Q: What does RPBE//rev-vdW-DF2 give for the reaction Al(CH3)3Cl* + RuCl(CO)3* → Ru(CH3)Cl(CO)3* + Al(CH3)2Cl* on Ru(0001) (remark: this method puts whole depositions too far uphill; a bond is so stretched that an adsorbate may be little more than its pieces)?
A: The ΔE_rxn (species adsorbed separately) is 0.80 eV.

Task: estimate the RPBE//rev-vdW-DF2 result for BCl* → B* + Cl* on Mo(321) (remark: not checked against measurements).
Answer: ΔE_rxn (species adsorbed separately) -0.81 eV